We ran DFT-HSE06 on a Mg_{Ga} center in wurtzite GaN (#186) (lowest-energy structure taken separately for each charge) (remark: unreliable, as a carrier is only weakly bound; not checked against measurements) and found that its change in defect formation energy at -1.5% volumetric strain under hydrostatic deformation, charge state 0 is 53 meV, its change in defect formation energy at +1.5% volumetric strain under hydrostatic deformation, charge state 0 is -55 meV, its formation enthalpy change of the defect in charge state 0 with -2% equibiaxial strain in the (001) plane is 52 meV, its formation enthalpy change of the defect in charge state 0 with +2% equibiaxial strain in the (001) plane is -211 meV, its strain-induced shift in formation energy for the lowest-energy defect orientation, uniaxial stress along [100], -1% strain, q = 0 is -27 meV and its strain-induced shift in formation energy for the lowest-energy defect orientation, uniaxial stress along [100], +1% strain, q = 0 is -49 meV.
We ran DFT-PBEsol on B2 PdBe (Pm-3m) (remark: not checked against measurements; the lattice has imaginary phonons at 295 K in one or more functionals) and found that its total Fermi surface area, summed over both spins is 37.9 Å⁻², its mean Fermi velocity vF is 8.34 ×10⁵ m/s and its N(EF) is 0.534 states/(eV atom).